SiO2 on Si(001), Si atom (bonded to 1 O at 1.64 Å and 3 Si at 2.31 to 2.33 Å; 2.2 Å into the Si from the interface) in a stack
functional: r2SCAN ΔSCF on HSE06 geometries
remark: atoms' shifts narrowly missed their lab check; one small model of the interface; the frozen core made Si's shifts 12% too large in test molecules
core-level shift (CLS) of Si 2p from its mean binding energy at interior sites of the silicon layer: 0.52 eV